Calculations on a neutral missing Ta atom (site 2 of 2) in Ta₃NbS₈ [C2/m] (supercell of 24 atoms) with PBE+D3(BJ) yield a mean outward NN displacement Δr around the defect of -0.053 Å and a maximum atomic displacement in the host lattice of 0.219 Å.